DFT results

monoclinic Co7Ni3 in C2/m, No. 12 was studied in SOGGA11, where its N(E) within ~0.2 eV of EF equals 1.142 states/eV per atom, its spin polarization near the Fermi level equals -69.26 % and its max. atomic spin moment ms equals 1.614 Bohr magnetons.
Within vdW-DF3-opt1, orthorhombic ZrHf3Sb4O2 in Amm2, No. 38 is found to have a N(E) within ~0.2 eV of EF of 0.174 states/eV per atom.
Within DFT-LDA, rhombohedral Al2Co3Nb3 in R32, No. 155 is found to have a N(E) within ~0.2 eV of EF of 0.823 states/eV per atom.
tetragonal Sn2Rh in I4/mcm, No. 140 (+2% biaxial strain in the (001) plane) was studied in DFT (PBEsol), where its N(E) within ~0.2 eV of EF equals 0.375 states/eV per atom and its avg. in-plane stress (+ = tension) equals 4.359 GPa.
tetragonal diplatinum silicide (+2% uniaxial strain along [110], other dimensions held) was studied in rMS-RPBEl, where its N(E) within ~0.2 eV of EF equals 0.270 states/eV per atom, its mean Fermi velocity ⟨vF⟩ equals 9.702 10⁵ m/s, its strain-induced change in total energy equals 8.223 meV per atom and its σ (uniaxial, tension positive) equals 8.196 GPa.
Within BLYP, tetragonal SnNi5Mg in P4/mmm, No. 123 (on the lattice of MgPd5Sn) is found to have a N(E) within ~0.2 eV of EF of 1.225 states/eV per atom, a spin polarization near the Fermi level of -55.41 % and a max. atomic spin moment ms of 0.385 Bohr magnetons.
Sr2Ni2CP2 in C2/m was studied in DFT (r2SCAN), where its N(E) within ~0.2 eV of EF equals 0.420 states/eV per atom.
tetragonal NiGdP2 in P4/nmm, No. 129 was studied in DFT (PBEsol), where its N(E) within ~0.2 eV of EF equals 0.760 states/eV per atom, its spin polarization near the Fermi level equals -10.48 % and its max. atomic spin moment ms equals 6.780 Bohr magnetons.
Hf2CS MAX phase (-3% biaxial strain in the (0001) plane) was studied in DFT-LDA, where its N(E) within ~0.2 eV of EF equals 0.156 states/eV per atom, its strain-induced change in total energy equals 31.52 meV per atom and its avg. in-plane stress (+ = tension) equals -12.24 GPa.
monoclinic Mo3Nb2 in C2/m, No. 12 was studied in SCAN, where its N(E) within ~0.2 eV of EF equals 0.550 states/eV per atom.
tetragonal CdPt2Fe in P4/mmm, No. 123 was studied in DFT (r2SCAN), where its N(E) within ~0.2 eV of EF equals 0.534 states/eV per atom, its mean Fermi velocity ⟨vF⟩ equals 4.978 10⁵ m/s, its spin polarization near the Fermi level equals -62.88 % and its max. atomic spin moment ms equals 3.496 Bohr magnetons.
Within HSE12s, trigonal Cd3Rh2 in P-3m1, No. 164 is found to have a N(E) within ~0.2 eV of EF of 0.253 states/eV per atom.
Within TPSS, CuAlOSe in P4/nmm (at 0.5 GPa) is found to have a N(E) within ~0.2 eV of EF of 0.225 states/eV per atom.
Co2Pt2Cu3 in C2/m was studied in DFT (PBEsol), where its N(E) within ~0.2 eV of EF equals 0.994 states/eV per atom, its spin polarization near the Fermi level equals -60.35 % and its max. atomic spin moment ms equals 1.690 Bohr magnetons.
hexagonal Al7Rh in P-6m2, No. 187 (at 10 GPa) was studied in TPSS, where its N(E) within ~0.2 eV of EF equals 0.338 states/eV per atom.
tetragonal InZn2Gd2 in P4/mbm, No. 127 (on the lattice of Gd2Cu2In) was studied in DFT (r2SCAN), where its N(E) within ~0.2 eV of EF equals 0.534 states/eV per atom, its spin polarization near the Fermi level equals 0.45 % and its max. atomic spin moment ms equals 7.294 Bohr magnetons.
Within DFT (r2SCAN), Nb2SC MAX phase is found to have a N(E) within ~0.2 eV of EF of 0.424 states/eV per atom.
tetragonal GaHgAg6 in P4/mmm, No. 123 was studied in DFT (PBEsol), where its N(E) within ~0.2 eV of EF equals 0.318 states/eV per atom.
rhombohedral Ga2Cr5C3 in R-3m, No. 166 was studied in DFT (r2SCAN), where its N(E) within ~0.2 eV of EF equals 0.626 states/eV per atom, its spin polarization near the Fermi level equals 32.70 % and its max. atomic spin moment ms equals 1.966 Bohr magnetons.
Within DFT (r2SCAN), trigonal Al2NbV3N2 in P3m1, No. 156 (+1.5% biaxial strain in the (11-20) plane) is found to have a N(E) within ~0.2 eV of EF of 0.576 states/eV per atom, a strain-induced change in total energy of 6.563 meV per atom and an avg. in-plane stress (+ = tension) of 5.809 GPa.
Within vdW-DF2, rhombohedral V2Nb2C3N in R-3m, No. 166 is found to have a N(E) within ~0.2 eV of EF of 0.452 states/eV per atom.
hexagonal MnCo4Fe in P6/mmm, No. 191 was studied in DFT (r2SCAN), where its N(E) within ~0.2 eV of EF equals 0.831 states/eV per atom, its spin polarization near the Fermi level equals -63.18 %, its max. atomic spin moment ms equals 3.376 Bohr magnetons and its orbital magnetic moment of the most magnetic element equals 0.027 Bohr magnetons.
Within hybrid DFT (HSE06), cubic RhFeReGe in F-43m, No. 216 is found to have a N(E) within ~0.2 eV of EF of 0.433 states/eV per atom, a spin polarization near the Fermi level of 49.69 % and a max. atomic spin moment ms of 2.504 Bohr magnetons.
Within WC, trigonal Y2O in P-3m1, No. 164 (on the lattice of Sc2O) is found to have a N(E) within ~0.2 eV of EF of 0.912 states/eV per atom and a mean Fermi velocity ⟨vF⟩ of 2.464 10⁵ m/s.
Within HSE06+D3(BJ), rhombohedral niobium disulphide in R-3m, No. 166 is found to have a N(E) within ~0.2 eV of EF of 0.463 states/eV per atom, a mean Fermi velocity ⟨vF⟩ of 5.550 10⁵ m/s, an isotropic shear modulus μ (Hill approximation) of 30.46 GPa, a Hill Young's modulus EH of 77.93 GPa, an elastic stiffness coefficient c11 of 178.2 GPa and an elastic stiffness coefficient c12 of 43.59 GPa.
Within DFT (PBEsol), tetragonal AgTiSi2 in P4/nmm, No. 129 (on the lattice of HfAgSi2) is found to have a N(E) within ~0.2 eV of EF of 0.522 states/eV per atom.
Within DFT (r2SCAN), orthorhombic PtIrScCa in Amm2, No. 38 (on the lattice of CaLaIrPt) is found to have a N(E) within ~0.2 eV of EF of 0.625 states/eV per atom and a mean Fermi velocity ⟨vF⟩ of 1.945 10⁵ m/s.
tetragonal Fe2Pr2O3Se2 in I4/mmm, No. 139 (-3% biaxial strain in the (001) plane) was studied in v2-sregTM, where its N(E) within ~0.2 eV of EF equals 0.800 states/eV per atom, its spin polarization near the Fermi level equals 74.86 % and its max. atomic spin moment ms equals 2.999 Bohr magnetons.
Within SG4, trigonal InScTe2 in P-3m1, No. 164 is found to have a N(E) within ~0.2 eV of EF of 0.182 states/eV per atom and a mean Fermi velocity ⟨vF⟩ of 5.775 10⁵ m/s.
Within vdW-DF3-opt2, orthorhombic CuBaSO in Pmmm, No. 47 (+0.75% uniaxial strain along [001]) is found to have a N(E) within ~0.2 eV of EF of 0.444 states/eV per atom, a mean Fermi velocity ⟨vF⟩ of 4.103 10⁵ m/s, a strain-induced change in total energy of 0.105 meV per atom and a σ (uniaxial, tension positive) of 0.311 GPa.
trigonal PdAg8 in P-3m1, No. 164 was studied in vdW-DF-cx, where its N(E) within ~0.2 eV of EF equals 0.301 states/eV per atom.
CoFe6 in R-3m was studied in PBEsol+SOC, where its N(E) within ~0.2 eV of EF equals 1.645 states/eV per atom.